- TlSbSeS in P-1: r2SCAN+rVV10 shear modulus 12 GPa, modulus of elasticity 31 GPa